## YPd2Bi [Pm-3m]
r²SCAN results
mean atomic volume: 21.2 A^3/atom